{"compound": "Rh-on-Rh(111) thermal ALD with the Rh(C2H4)2(acac) half-cycle followed by the (CH3)2NNH2 half-cycle", "system": "doses: 10 Pa for 2 s then 100 Pa for 10 s, with 5 s purges, acac: acetylacetonate", "method": "a mean-field microkinetic model on r²SCAN+rVV10//rev-vdW-DF2 (worse than guessing on published processes)", "remark": "this model missed its lab check; the model has no sink for the precursor's carbon, so any that stays limits growth; the slab's lower magnetic state isn't used; no growth of Rh, with solid C favoured; that may be false, as this functional puts deposition too far uphill", "net per-cycle Rh growth at 200 °C [atoms/nm²]": 0.00}